Calculated properties

Calculations on Na2Ba2B10O17(OH)2 (space group C2) with DFT-r2SCAN yield an electrons per atom (filled shells, Ba 5p) of 5.9, a band centre from the valence band top (filled shells, Ba 5p) of -10.30 eV, an electrons per atom (filled shells, H 1s) of 0.4, a band centre from the valence band top (filled shells, H 1s) of -7.40 eV, an electrons per atom (filled shells, B 2p) of 1.1 and a band centre from the valence band top (filled shells, B 2p) of -5.51 eV.
With DFT-r2SCAN, we obtain for Ag2 Mg3 Zn7 (space group R-3m) an elastic constant (C11) of 144 GPa, an elastic constant (C12) of 53.4 GPa, an elastic constant (C13) of 43.2 GPa, an elastic constant (C33) of 168 GPa, an elastic constant (C44) of 39.4 GPa and an elastic constant (C14) of 2.8 GPa.
Calculations on Ti8C4N (space group R-3m) with DFT-r2SCAN yield a resistivity times mean free path along worst axis of 42.1 ×10⁻¹⁶ Ω m².
Calculations on Au3 Rh1 Zr2 (space group P4mm) with DFT-r2SCAN yield a states at Fermi level with spin-orbit coupling of 0.52 per eV per atom.